Calculations on CH2NC adsorbed on Al/Ru-terminated RuAl(110) with rev-vdW-DF2 (remark: this method missed its lab check) yield a formation energy (against CH4(g), NH3(g) and H2(g)) of 2.81 eV.
Calculations on Hf(CH3O)(MeCp)2 adsorbed on Hf/N-terminated HfN(100) with r2SCAN+rVV10//rev-vdW-DF2 (remark: the same calculation in rev-vdW-DF2 missed its lab check) yield a formation energy (against Hf(s), CH4(g), H2O(g) and H2(g)) of 9.88 eV.